compound; space group; case; theory; remark; core-level Hf 4f binding-energy shift (relative to the perfect crystal) [eV]
monoclinic HfO2; P21/c; Zr on Hf's site next to interstitial O, charge -2, atom: Hf with 8 O at 2.05 to 2.36 Å, 2.1 Å from the defect; PBEsol ΔSCF on r2SCAN geometries; "such values missed their lab check, which had only other elements; the frozen core may make Hf's shifts 10 to 20% too large"; -0.62